First-principles data

With DFT (PBEsol), we obtain for Mg₂Zn₂Sn₃GeO₁₂ (R3) a mean electron mass of 0.23 electron masses.
Calculations on CoAu (P4/mmm) with LAK yield a net moment of 0.97 μB per atom.
With r2SCAN meta-GGA, we obtain for the neutral Ga_Mg defect in Mg₂GaAl₃O₈ (R3̄m) (28-atom cell, from the pure elements) a defect formation energy of 4.70 eV.
Calculations on NaYBi (I4/mmm) with DFT (PBE) yield a density of states within about 0.2 eV of the Fermi level of 0.621 states/eV per atom.